Calculated properties

Crystal & Space group & Method & Result \\
\hline
Y6S5 & C2/m & DFT (r2SCAN) & mean Bader basin volume (Y) 18.8 Å³; mean Bader basin volume (S) 27.1 Å³ \\
ZrP2O7 & Pa-3 & DFT (r2SCAN) & mean Bader basin volume (Zr) 10.0 Å³; mean Bader basin volume (P) 2.7 Å³; mean Bader basin volume (O) 17.7 Å³ \\